Calculated properties

PBEsol ΔSCF on r2SCAN geometries predicts that an O atom (bonded to 2 Si at 1.65 Å with an angle of 123°; 2.9 Å from the defect's centre; 3.3 Å into the amorphous SiO2 from the electrode's outer plane) at C on O's site (1.4 Å outside the electrode's outer plane) in a stack of Mo(110)/a-SiO₂/Mo(110) stack with 1.8 extra O atoms per nm² (remark: atoms' shifts narrowly missed their lab check; one small model of the interface; the stack has a lower, rebuilt form) has a ΔEB(O 1s) relative to the same atom in the defect-free system of -0.53 eV, an O 1s ΔBE, initial-state part (with defect minus without, same atom) of -0.33 eV and a contribution of final-state screening to the oxygen 1s XPS shift compared with the same atom without the defect of -0.20 eV.
DD-r2SCAN predicts that Ag on Ga's site in zinc-blende GaP (space group F-43m) (net spin 3 μB at charge +1 and 2 μB at charge 0) (remark: the spin is unsure; such values missed their lab check) has a Franck–Condon relaxation energy in charge state +1 after a vertical transition from charge state 0 of 0.13 eV, a Huang-Rhys parameter for charge state +1, from the relaxed geometry of charge state 0 of 7.3, an effective vibrational energy ħΩ of the charge +1 state along the +1/0 configuration coordinate of 16 meV, a Franck–Condon relaxation energy in charge state 0 after a vertical transition from charge state +1 of 0.14 eV, a Huang-Rhys parameter for charge state 0, from the relaxed geometry of charge state +1 of 7.5 and an effective vibrational energy ħΩ of the charge 0 state along the +1/0 configuration coordinate of 17 meV.
PBEsol ΔSCF on r2SCAN+rVV10 geometries predicts that a W atom (bonded to O and 4 Cl, and to 2 Rh of the surface) of intact adsorbed WOCl4 on bare Rh(111) (coverage 1.01 per nm²) (remark: its lab check passed, but had no case like this; partly dissociated, with a bond stretched by over 18%; its calibration, in a metal, may not carry over; at best metastable, as a reacted form is lower; less sure for a transition metal in a compound) has a BE(W 4f7/2) relative to the Fermi edge with single-line experimental calibration of 32.90 eV.
r2SCAN gives an O atom (bonded to 3 Ga; 2.75 Å from the defect) at an O vacancy holding one H (charge -1; as H on metal; the missing O was bonded to 2 In and 1 Ga; nearest metals Ga at 1.6 Å, In at 2.4 Å, In at 2.5 Å, Ga at 3.2 Å and Ga at 3.4 Å) in a-InGaO (In:Ga = 1:2) (remark: such values missed their lab check; a learned potential made the glass; metals trap two of the electrons, and in HSE06 such forms are almost never as stable as charge +1; includes a lasting rearrangement of the glass) a ¹⁷O quadrupole coupling constant (C_Q) of 5.69 MHz and a quadrupolar asymmetry of 0.18.
PBEsol on r2SCAN geometries predicts that La on Hf's site (2.7 Å into the monoclinic HfO2(010) from the electrode's outer plane; nearest its centre are La at 0.0 Å, O at 2.2 Å and O at 2.4 Å) in a stack of m-HfO₂(010) between two W(110) contacts (5.6 extra O/nm²) (remark: atoms' shifts narrowly missed their lab check; one small model of the interface; includes a wider rearrangement of the stack; atoms move off their sites) has an initial-state W 4f core-electron binding energy shift (ΔCEBE) induced by the defect on one atom lying 3.2 Å from its centre, the lower in value of 2 classes at that radius of -0.26 eV, an initial-state W 4f core-level shift (CLS) in binding energy due to the defect for a single atom at 3.2 Å from its centre (higher in value of 2 inequivalent sites there) of 0.00 eV, a defect-induced initial-state O 1s CLS of a single atom at 3.2 Å from the centre of the defect of 0.82 eV, a defect-induced initial-state O 1s CLS of a single atom at 3.3 Å from the centre of the defect of -0.09 eV, a defect-induced initial-state Hf 4f CLS of a single atom at 3.4 Å from the centre of the defect of -0.44 eV and a defect-induced initial-state W 4f CLS of a single atom at 3.5 Å from the centre of the defect of -0.19 eV.
optB88-vdW on rev-vdW-DF2 geometries gives an ordered monolayer of the thiol C6HF5S (R-SH → RS* + ½ H2, R = pentafluorophenyl) on bare Ni(111) surface (Γ = 3.21 molecules nm⁻², 2/cell) (remark: not checked against measurements; uncertain by about 0.2 μB) an adsorption-induced change in the spin magnetic moment of the ferromagnetic slab of -0.7 μB per molecule.
r2SCAN+rVV10 predicts that the reaction Hf* + 4 F* + 4 Sn(acac)2(g) → Hf vacancy + Hf(acac)4(g) + 4 SnF(acac)(g) at a top Hf atom (originally bonded to 6 F) on amorphous HfOF2 (1.39 nm² cell) (remark: this method missed its lab check on which materials etch; one site of one small amorphous model) has an energy change of the overall reaction per etched atom of 1.99 eV.
harmonic transition-state theory on rev-vdW-DF2 predicts that the reaction MoOCl4* → MoOCl3* + Cl* on Si-terminated Mo3Si(110) precovered with 7.4 Cl per nm² (1.35 nm² cell) (remark: this method missed its lab check on clean surfaces' barriers; the layer rearranges into a higher form than its reference, and a lower one may exist; any barrier to entering the layer is left out; only an estimate, as no saddle converged; may be too fast, as any rise to the separated fragments isn't counted) has a log10 of the unblocked reaction probability per gas-surface encounter at 300 °C (no blocking by the layer) of -7.7.
PBEsol gives Si-doped polar orthorhombic Hf₀.₇₅Zr₀.₂₅O₂ (Pca2₁) with Si on 6.25% of cation sites (σ = 0, single SQS configuration, Hf₂₃Zr₇Si₂O₆₄) (remark: not checked against measurements) a theoretical bandgap energy (counting any defect levels) of 4.16 eV.
LDA predicts that polar orthorhombic Hf₀.₅Zr₀.₅O₂ (space group Pca2_1) with 6.25% of the cations replaced by Sr and 12.5% by Ta (σ = 0, single SQS configuration, Hf₁₃Zr₁₃Ta₄Sr₂O₆₄) (remark: not checked against measurements) has a mean high-frequency relative permittivity of 5.37.
rev-vdW-DF2 predicts that the band of the symmetric N-H stretch of hydrogen-bonded NH2 bonded to Hf and Si (one mode per cell) at the reacting site after the step N-H* + HfCl4 → N-HfCl3* + HCl on β-Si₃N₄(0001) with 6.0 NH₂/nm² and 6.0 NH/nm² (cell area 1.5 nm²) (remark: the product may have lower forms) has a mean length of the bonds involved in the stretch of 1.031 Å.
optB88-vdW//rev-vdW-DF2 predicts that the reaction Ru(C2H5)Cp(CO)2* → Ru(C2H5)(CO)2* + (Cp)* on Ru(10-15) precovered with 11.8 H per nm² (1.69 nm² cell) (remark: the same calculation in rev-vdW-DF2 missed its lab check on clean surfaces' barriers; the barrier may be too high, as the path starts above the reactants' lowest state; DFT didn't follow the whole path) has a forward activation barrier from the adsorbed reactant of 1.08 eV and an apparent activation energy relative to the gas-phase reactant of -0.82 eV.
DD-PBE0 on HSE06 geometries gives Sn on Ga's site next to Zn on Ga's site in β-Ga2O3 (space group C2/m) (charge +1, spin 1/2, on the Ga site with 4 O at a mean 1.84 Å and the Ga site with 6 O at a mean 2.00 Å, about Cs symmetry, nucleus: Ga with 6 O at 1.92 to 2.08 Å, 2.05 Å from the atom with the most spin, mean of 2 alike) a ⁶⁹Ga quadrupole coupling constant of 14.5 MHz and a Voronoi spin population of the atom of -0.006 electrons.
PBEsol gives diffusion of the Cu self-interstitial along the Σ5 (310)[001] symmetric tilt grain boundary in θ-CuAl2 (remark: not checked against measurements) a migration energy barrier in the [001] direction of 1.13 eV, a migration energy barrier in the [1-30] direction of 1.76 eV, a lowest-direction migration energy relative to bulk of 0.44 eV and a migration barrier in the easiest direction minus the bulk's, plus the segregation energy of -0.57 eV.
B3LYP-D4/C-PCM gives the aqueous cleavage of the Si-O bond of SiF3-OAl(OH)3⁻ (a cluster model of a silicate of Al) by F⁻ (3 added explicit waters, c(etchant) = 1 mol/L, along the associative path) (remark: this method missed its lab check; continuum solvation is poor at so high a charge; the metal has fewer neighbors than in many solids, so may react far more easily than its film; the metal may hold too few waters; forms with a further bridge, which can be much lower, were left out) a free energy rise between the two structures that determine the ωB97M-V barrier (25 °C) of 56.5 kJ mol⁻¹.
HISS + transition-state theory with a kT/h prefactor gives a Si_3≡C• defect near the interface of SiO₂ on the polar faces of 4H-SiC (0.8 Å into the 4H-SiC from interface 2, the C face, (000-1), of 4H-SiC against SiO2, total charge 0, reaction: C-H + HCl → C-Cl + H2) (remark: one path at one site in one model; the products have a lower arrangement; not checked against measurements) a base-10 logarithm of the reverse rate constant (s⁻¹) including zero-point energy at 125 °C of -7.4 and a base-10 logarithm of the reverse rate constant (s⁻¹) including zero-point energy at 400 °C of 1.1.